Computed values

loss of one Cl atom from adsorbed MoCl4 to the Mo(321) surface, leaving MoCl3* and Cl*, at a silicon precoverage of 5.4 atoms per nm², 1.11 nm² surface supercell; optB88-vdW//rev-vdW-DF2 (remark: the same calculation in rev-vdW-DF2 missed its lab check on clean surfaces' barriers; it may split as it lands); Ea from the adsorbed reactant: 0.04 eV
pristine Ag(111), C atom (in C2H6Al; bonded to 3 H and Al; one of 2 alike) of the adsorbed product of the step AlMe3 → AlMe2* + Me*, coverage = 0.87/nm2; PBEsol ΔSCF on r²SCAN+rVV10 geometries (remark: its lab check passed, but had no case like this; the product may have lower forms); BE(C 1s) relative to the Fermi edge with single-line experimental calibration: 283.25 eV
single Al adatom on Ni(111) with both in-plane lattice constants reduced by 1.5%; transition-state theory on r²SCAN+rVV10 with RPBE's prefactor (remark: not checked against measurements; only a scale, as the barrier is under 3 kT); jump rate per path along the easiest diffusion direction at 25 °C: 1.6e+11 s⁻¹; jump rate per path along the easiest diffusion direction at 100 °C: 2.8e+11 s⁻¹; jump rate per path along the easiest diffusion direction at 250 °C: 5.4e+11 s⁻¹; jump rate per path along the easiest diffusion direction at 400 °C: 7.8e+11 s⁻¹
purple plague (space group Fm-3m), Si atom occupying an Au lattice site (SiAu); RPBE on r²SCAN geometries (remark: not checked against measurements); heat of solution of silicon (references: bulk Si and bulk Au): 1.51 eV
OSG network (SiCOH) of composition Si22C22O33H66 with as many CH3 groups as silicon atoms, reaction Si-O + CH3OH → Si-OCH3 + H-O of one molecule with one Si-O bond, one site picked for a low-lying product, d(Si–O) = 1.63 Å, ∠Si–O–Si = 128°, attacked Si bound to 4 O, leaving O to 2 Si; r²SCAN+rVV10 (remark: the glass is a bond-switching model); ΔE_ZPE (free gas + empty glass → pre-reactive complex): 0.08 eV; ZPE correction to the barrier measured from the separated reactants (free gas and empty glass): -0.01 eV; zero-point contribution to the energy of reaction (referenced to the isolated molecule and pristine glass): 0.06 eV
rutile SnO2 (space group P42/mnm), vanadium (V, which isn't a vacancy) on Sn's site, in its lowest form at each charge; hybrid DFT (HSE06) (remark: not checked against measurements); E(0/+) - E_VBM: 1.12 eV; pressure coefficient of ε(+1/0) − EV: 3 meV/GPa; shift per unit pressure of the (+1/0) trap depth measured from the conduction band edge, EC − ET: 52 meV/GPa
reaction Mo((CH3)3CN)2(N(CH3)2)2* → Mo((CH3)3CN)2(CH3NCH2)(N(CH3)2)* + H* on Si-terminated tetragonal MoSi2(112) precovered with 4.8 CH3 per nm², 1.65 nm² surface supercell; harmonic transition-state theory on RPBE//rev-vdW-DF2 (remark: the barrier may be too high, as the path starts above the reactants' lowest state; the surface itself rearranges; the layer rearranges into a higher form than its reference, and a lower one may exist; may be too fast, as any rise to the separated fragments isn't counted); log10 of the reactive uptake coefficient at 300 °C, excluding site blocking by the layer: -35.0
heterobilayer with ZrS2 on top of polar CuGaP2Se6, √3×√3-on-1×1 heterostructure, rotation angle θ = 30°, misfit strain in the polar layer, which is polarized toward the ZrS2 on its Cu-containing side; rev-vdW-DF2 (remark: not checked against measurements); valence band offset (VBO) of ZrS2 measured upward from the polar layer's valence band edge: -0.873 eV; vacuum-aligned VBM of ZrS2 (vacuum taken below the polar layer): -6.725 eV; CB offset of ZrS2 measured from the polar layer's CB edge: -0.634 eV; ZrS2 CBM referenced to the vacuum level on the polar-layer side: -5.600 eV
4H-silicon carbide, C–F complex (CSi–FC), 4H polytype, -3 charge state, Si site with 4 C neighbors at 1.89–1.90 Å; DFT (r2SCAN) (remark: such values missed their lab check); ΔEB(Si 2p) w.r.t. perfect bulk (initial-state approx., 1 atom, 3.2 Å from defect center): -1.56 eV; initial-state C 1s core-level binding-energy shift relative to the perfect crystal, averaged over 2 atoms 3.2 Å from the defect center: -0.93 eV; ΔEB(C 1s) w.r.t. perfect bulk (initial-state approx., 1 atom, 3.3 Å from defect center): -0.92 eV; ΔEB(Si 2p) w.r.t. perfect bulk (initial-state approx., 1 atom, 3.5 Å from defect center): -1.57 eV; initial-state Si 2p core-level binding-energy shift relative to the perfect crystal (single atom 3.6 Å from the defect center, lower value of the 2 inequivalent sites at that distance): -1.64 eV; initial-state Si 2p core-level shift (CLS, binding-energy scale) from pristine bulk for one atom in the shell 3.6 Å from the defect center, higher in value of the shell's 2 site classes: -1.57 eV
[1-100]-tilt symmetric grain boundary on (11-25) in hcp-Zr; DFT (r2SCAN) (remark: may depend on the cell's size); minimum Zr-Zr internuclear distance: 2.78 angstrom
initially clean Ge(100)-p(2×2) (asymmetric dimers) with 4.7 F/nm² added, recoil ejection of F from the surface, outermost F atom with 1 F-Ge bond to the surface, recoil along the outward surface normal, 1.28 nm² cell, 0 K; HSE06 on r²SCAN geometries (remark: the same calculation in r2SCAN missed its lab check on differences between elements' cohesive energies); unrelaxed removal energy of neutral F (all atoms fixed): 4.56 eV
Sr+Si co-substituted GaN in the zinc blende structure (cation site fractions: Sr 16.7%, Si 16.7%), zero stress, one Ga32Sr8Si8N48 special quasirandom structure (SQS); DFT (LDA) (remark: not checked against measurements); unit-cell parameter a: 4.562 angstrom
homogeneous gas reaction in which SiCl(CH3)3 and GeH4 swap ligands to yield SiHCl(CH3)2 and GeH3CH3; ωB97X-D3(BJ); length of the newly formed Si–H bond in the first product: 1.48 angstrom; Si-H Mayer BO (bond formed, product 1): 0.95; q_Si (Hirshfeld, product 1): 0.37 e; Ge–C internuclear separation for the new bond in the second-listed product: 1.95 angstrom; MBO(Ge–C) for the new bond in the second product: 1.06; q_Hirshfeld(Ge) in product 2: 0.28 e
gas-phase oxidative addition Ru(CH3)Cp(CO) + CH4 → RuH(CH3)2Cp(CO); ωB97M-V//ωB97X-D3(BJ); κ_Eck at 100 °C for the highest-lying TS: 1.4; κ_Eck at 200 °C for the highest-lying TS: 1.2; κ_Eck at 300 °C for the highest-lying TS: 1.2; κ_Eck at 400 °C for the highest-lying TS: 1.1
gas-phase ion-pair formation e⁻ + Co(CO)2(NO)(py) → Co(CO)2(NO)⁻ + pyridine⁺ + e⁻, py: pyridine; r²SCAN-D4//ωB97X-D3(BJ) (remark: not checked against measurements); thermochemical threshold at 0 K: 8.07 eV
amorphous Ga-Zn oxide (Ga:Zn = 1:1), H atom (of a hydroxyl; nearest O at 1.011 and 1.61 Å; its O has Ga at 1.89 Å (which has 4 O), Zn at 2.01 Å (4 O), Zn at 2.25 Å (4 O)) at interstitial H (charge +1; as a hydroxyl; nearest metals Ga at 2.3 Å, Zn at 2.4 Å, Zn at 2.5 Å, Ga at 2.7 Å and Ga at 2.8 Å); HSE06 on r²SCAN geometries (remark: such values missed their lab check, which had only other elements; a learned potential made the glass); ²H quadrupolar coupling constant (C_Q): 0.168 MHz; asymmetry ηQ of the quadrupole coupling tensor: 0.09
Al(C2H5)3 adsorbed on Al-terminated γ-TiAl(110) precovered with 3.7 N(CH3)2 per nm², 1.37 nm² surface supercell; rev-vdW-DF2 (remark: it may split as it lands); net charge of the adsorbed species by Bader analysis: -0.02 e; ΔΦ (after minus before adsorption): 0.06 eV; highest adsorbate normal-mode frequency (harmonic approximation): 2980 cm-1
homogeneous gas reaction in which TiHBr3 and AlH3 swap ligands to yield TiH2Br2 and AlH2Br; collision-limit rate theory on PW6B95-D3(BJ)//ωB97X-D3(BJ) (remark: not checked against measurements; no saddle was found, and the real rate may be far lower; the pair may be trapped as a complex); log10 rate constant (upper bound, cm3 molecule-1 s-1, 100 °C, high-P limit): -13.7; log10 rate constant (upper bound, cm3 molecule-1 s-1, 200 °C, high-P limit): -12.5; log10 rate constant (upper bound, cm3 molecule-1 s-1, 300 °C, high-P limit): -11.6; log10 rate constant (upper bound, cm3 molecule-1 s-1, 400 °C, high-P limit): -11.0
a Si dangling bond (backed by one Ge, one O and one Si) near the interface of SiO2 on Si0.5Ge0.5(001) strained to Si, 0.7 Å into the Si0.5Ge0.5 from interface 2, total charge 0, reaction: Si-H + H′2 → Si-H′ + HH′; r²SCAN+rVV10 + transition-state theory with a kT/h prefactor (remark: one path at one site in one model; the reactants have a lower arrangement; the same calculation in HSE06 missed its lab check); log10 kf (kf in s⁻¹, ZPE-corrected) at 125 °C: -6.3; log10 kf (kf in s⁻¹, ZPE-corrected) at 400 °C: 1.8
an extra Mo atom in amorphous GeS2, charge +2, Fermi level at mid-gap, mean over cells' lowest sites; r²SCAN+rVV10 on r²SCAN geometries (remark: not checked against measurements; a learned potential made the glass; the guest binds to a flaw of the glass in some cells; charge or spin leaves the guest in some cells; an electronic state is unsure); insertion energy relative to bulk Mo: 1.20 eV; solution energy relative to an isolated Mo atom: -4.79 eV
protolytic elimination of HCl from SiH2Cl2 + H2 to form SiH3Cl in the gas phase; transition-state theory with Eckart tunneling on PW6B95-D3(BJ)//ωB97X-D3(BJ) (remark: the same calculation in ωB97M-V missed its lab check on rates); log10 of the high-pressure-limit rate constant (cm³ molecule⁻¹ s⁻¹) at 100 °C: -41.6; log10 of the high-pressure-limit rate constant (cm³ molecule⁻¹ s⁻¹) at 200 °C: -35.3; log10 of the high-pressure-limit rate constant (cm³ molecule⁻¹ s⁻¹) at 300 °C: -31.2; log10 of the high-pressure-limit rate constant (cm³ molecule⁻¹ s⁻¹) at 400 °C: -28.2
gaseous IrCp(vtms), name: (cyclopentadienyl)(vinyltrimethylsilane)iridium; ωB97M-V without VV10//ωB97X-D3(BJ); total dipole moment: 1.57 D
bare Pt(111) surface, reaction OH* → O* + H* (ligand's decomposition on a metal; following H2O → OH* + H), surface cell area 1.07 nm²; r²SCAN+rVV10 (remark: its electronic state is in doubt); transition-state interatomic distance of the O–H bond broken in the reaction: 1.62 angstrom; lower bound on ν_imag at the transition state: 831 cm-1
the gas-phase protolysis NbCp(CO)4 + HCOOH → Nb(HCOO)(CO)4 + CpH; transition-state theory with Eckart tunneling on PBE0-D3(BJ)//ωB97X-D3(BJ) (remark: the same calculation in ωB97M-V missed its lab check on rates); log10 of the high-pressure-limit rate constant (cm³ molecule⁻¹ s⁻¹) at 100 °C: -34.6; log10 of the high-pressure-limit rate constant (cm³ molecule⁻¹ s⁻¹) at 200 °C: -30.6; log10 of the high-pressure-limit rate constant (cm³ molecule⁻¹ s⁻¹) at 300 °C: -27.9; log10 of the high-pressure-limit rate constant (cm³ molecule⁻¹ s⁻¹) at 400 °C: -25.9
amorphous oxide of In and Zn in the atomic ratio 2:1, O atom (neighbours Zn at 2.05 Å (which has 4 O), In at 2.05 Å (5 O), Zn at 2.07 Å (4 O), In at 2.28 Å (5 O); 2.5 Å from the defect) at an O vacancy (charge +2; the missing O was bonded to 1 In and 3 Zn; nearest metals Zn at 2.0 Å, Zn at 2.0 Å, Zn at 2.3 Å, In at 2.7 Å and In at 3.3 Å); r²SCAN with a full core hole (remark: such values missed their lab check; a learned potential made the glass); defect-induced shift of the same atom's O K-edge onset: -0.43 eV; O K-edge XAS centroid shift vs. the same atom in the defect-free structure: -0.02 eV
bare a-Al2O3, surface O atom (bonded to 2 Al, and to Si of the adsorbate; 0.1 Å above the adsorbate-free surface's top heavy atom) beside reacted SiH2Cl2 (split into ClH2Si (on O) and Cl (on Al)), coverage = 0.90/nm2; r²SCAN ΔSCF on r²SCAN+rVV10 geometries (remark: its lab check passed, but had no case like this; one small patch, and a learned potential made the glass; other products may be lower); EB(O 1s) (adsorbate-free surface E_vac = 0, calibrated to one experimental line): 538.17 eV; XPS chemical shift of O 1s from the substrate component: 1.30 eV; O 1s CLS in the initial-state approximation, relative to the substrate peak: 1.13 eV; ΔBE_final(O 1s) vs. substrate peak: 0.17 eV
INT2 for Si–O cleavage by HF in the SiGe cluster model SiH2(GeH3)-OH in aqueous solution, 3 further explicit waters, etchant at 1 mol/L, associative path; at this point: adduct; B3LYP-D4/C-PCM; r(Si–O_leaving): 2.202 angstrom; new Si–F bond length: 1.700 angstrom; ∠(new ligand–central atom–leaving group): 175 °
amorphous Al2O3 film on a β-Ga2O3(-201) substrate, Al atom (bonded to 4 O at 1.78 to 1.91 Å and 1 Al at 2.75 Å; 1.8 Å from the defect's centre; 4.0 Å into the amorphous Al2O3 from the interface) at an O vacancy (charge 0; 2.6 Å into the amorphous Al2O3 from the interface) in a stack; PBEsol ΔSCF on HSE06 geometries (remark: atoms' shifts narrowly missed their lab check; one small model of the interface; the glass has partly ordered; the frozen core made Al's shifts 12% off in test molecules); Al 2p CLS vs. mean BE inside defect-free a-Al2O3: -0.51 eV; initial-state term of the Al 2p XPS chemical shift, measured from the mean peak position within the amorphous Al2O3 layer of the model without the defect: -0.02 eV; screening contribution to the Al 2p binding-energy shift with respect to the average inside the a-Al2O3 without the defect: -0.49 eV
antipolar Pbca polymorph of ZrO2 containing 3.12% aluminum in its cation sublattice and 1.56% chlorine in its anion sublattice, zero stress, one Zr31AlO63Cl special quasirandom structure (SQS); DFT (PBEsol) (remark: not checked against measurements); shortest pseudocubic lattice parameter: 5.020 angstrom; intermediate axis length of the pseudocubic unit cell: 5.078 angstrom; max(apc, bpc, cpc): 5.261 angstrom
β-Ga2O3 (C2/m) with P on 4.17% of the Ga sites (1.6×10²¹ cm⁻³), periodic array of neutral dopants, site beside 4 O, at the undoped r2SCAN lattice, site symmetry m, no spin-orbit coupling; LAK on r²SCAN geometries (remark: not checked against measurements; another form is close in energy, and other methods may prefer it; one dopant per cell can't show mixed charge states); free carriers per dopant in the host bands: 0.00
Ta36Ti54N10 (amorphous), melt-and-quench method; DFT (PBEsol) (remark: a learned potential made the glass); typical N–N NN distance: 3.29 angstrom; typical nearest-neighbour distance from N to Ta: 2.12 angstrom; typical nearest-neighbour distance from N to Ti: 2.02 angstrom; typical Ta–Ta NN distance: 2.74 angstrom; typical nearest-neighbour distance from Ta to Ti: 2.72 angstrom; typical Ti–Ti NN distance: 2.66 angstrom
Co in place of one N atom in the top plane of the TiN(100) surface, Co relaxes off the site; rev-vdW-DF2 (remark: this method missed its lab check on pure metals; a lower state may have been missed; reference state: a lower magnetic state may have been missed); E_segr from a like site at 4.3 Å depth to this site (negative if exothermic): -1.61 eV